Calculated properties

RPBE//r2SCAN+rVV10 gives a full inhibitor layer of trimethoxy(propyl)silane (bound by Si(nPr)(OMe)3 → SiC6H15O3* + ½ H2) on bare Cu(111) (1.48 nm² cell, 2.0 molecules per nm²) (remark: r2SCAN+rVV10 missed its lab check on layers' densities and losses; the full layer is bonded otherwise than a lone molecule; the full layer is unfavourable at 200 °C and 100 Pa; this layer may not form) a layer-averaged reaction energy per molecule of 2.33 eV and a reaction energy of putting back the most weakly held molecule of 2.77 eV.